Calculated properties

Compound; System; Method; Remark; Result
the aqueous cleavage of the Sn-O bond of SnF3-OSi(OH)3 (a cluster model of a silicate of Sn) by HF; 3 further explicit waters, etchant at 1 mol/L, a path on which the metal first binds the new group; ωB97M-V/SMD//B3LYP-D4; "this method missed its lab check; the metal has fewer neighbors than in many solids, so may react far more easily than its film; the metal may hold too few waters; ωB97M-V's barriers on metals are below measured ones; forms with a further bridge, which can be much lower, were left out"; "Δ‡G at 25 °C (greatest increase from the reactants or any preceding local minimum) 50.8 kJ/mol; log10 of the pseudo-first-order Eyring rate constant per bond in s⁻¹ at 25 °C and 1 mol/L etchant 3.9"
aqueous Si-N scission with F⁻ as the etching species (SiF3-N(CH3)2 cluster for SiCN); extra explicit waters: 3, etchant: 1 M, mechanism: associative; r2SCAN-D4/SMD//B3LYP-D4; "this method missed its lab check; rough, as its top isn't a saddle; ωB97M-V's Si-N barriers are far below those from measured etch rates"; "Δ‡G at 25 °C (greatest increase from the reactants or any preceding local minimum) 36.1 kJ/mol; log10 of the pseudo-first-order Eyring rate constant per bond in s⁻¹ at 25 °C and 1 mol/L etchant 6.5"
HF2⁻/NH4⁺ etching of the Si-H bond of the SiH(GeH3)2-H cluster (model for SiGe) in water; associative mechanism, 3 additional explicit waters, preformed etchant complex at 1 mol/L; LC-ωPBE-D3(BJ)/SMD//B3LYP-D4; this method missed its lab check; "Δ‡G at 25 °C (greatest increase from the reactants or any preceding local minimum) 85.5 kJ/mol; common logarithm of the transition-state theory (TST) rate per bond per second with 1 molar pre-associated etchant at 25 °C -2.2"
Si-Si bond rupture of SiHF-Si under attack by HF (with H3O⁺) in aqueous solution, on an edge of a ten-atom cage of silicon with H caps, as on a (100) face (cluster model); associative mechanism, not the lowest pathway located, 3 additional explicit waters, preformed etchant complex at 1 mol/L; ωB97M-V/SMD//B3LYP-D4; "this method missed its lab check; the vibrations don't confirm a saddle"; Δ‡G at 25 °C (greatest increase from the reactants or any preceding local minimum) 107.9 kJ/mol